DFT results

At the r2SCAN level, YSc3Zn8 [No. 156] shows a colour CIELAB (L*) of 79, a colour CIELAB (a*) of -1, a colour CIELAB (b*) of 11 and a colour CIELAB (C*) of 11.

According to r²SCAN+rVV10 shifted to the HSE06 gap, CaAgZnCl5 [No. 15] has a refractive index at 589 nm (at 4° from c) of 1.74, a refractive index at 589 nm (nearly perpendicular to the bc plane) of 1.77 and a refractive index at 589 nm (along b) of 1.79.

According to HSE06, Cs3AuSi4 [Pmmn] has a computed band gap of 1.3 eV.

According to r²SCAN+SOC, KInP2S7 [No. 5] has a valence spin splitting of 0.00 meV and a conduction spin splitting of 5 meV.

At the r2SCAN level, La4RhPt [P21/m] shows an absorption of a small sphere in water (400 to 700 nm) of 22 μm²/μm³ and an absorption of a small sphere in water (700 to 1350 nm) of 5.2 μm²/μm³.

According to r2SCAN, LaScSi4 [Pbam] has a reflectance (450 nm) of 54 %, a reflectance (550 nm) of 61 %, a reflectance (633 nm) of 62 % and a reflectance (650 nm) of 62 %.

According to r2SCAN, Sc5Ru6Sb [No. 71] has a permittivity at 633 nm (ε1) of 8.1 and a permittivity at 633 nm (ε2) of 14.

At the HSE06 level, Rb2UBrCl6 [P1] shows a computed least direct gap of 1.70 eV.

According to r²SCAN+rVV10 shifted to the HSE06 gap, sodium octahydrotriborate (NaB3H8) [No. 31] has a refractive index at 589 nm (along a) of 1.72, a refractive index at 589 nm (along b) of 1.71 and a refractive index at 589 nm (along c) of 1.64.

According to r²SCAN+SOC, Sn2O(C4O4)·H2O [No. 12] has a valence spin splitting of 0.00 meV, a valence spin splitting coefficient α of 0.00 eV Å, a conduction spin splitting of 0.00 meV and a conduction spin splitting coefficient α of 0.00 eV Å.

According to r2SCAN, Y2Mg2Pd3 [No. 12] has a resistivity times mean free path along worst axis of 17.0 ×10⁻¹⁶ Ω m².

According to r2SCAN, YIn4 [Imma] has an elastic constant (C11) of 80.7 GPa, an elastic constant (C12) of 48.6 GPa, an elastic constant (C13) of 54.8 GPa, an elastic constant (C22) of 86.2 GPa, an elastic constant (C23) of 37.3 GPa and an elastic constant (C33) of 64.3 GPa.